{"compound": "LiSbTe2", "space_group": "C2, #5", "method": "GGA-PBEsol", "heat of formation [eV atom⁻¹]": -0.42}